Compound  Symmetry  Functional  Remark  Formation energy referenced to the I4/mmm phases of HfNi2B2 and ZrNi2B2 [meV per atom]
Ni4ZrHfB4  Cmmm  LDA  doubtful: it includes the strain energy of another functional's geometry  0.626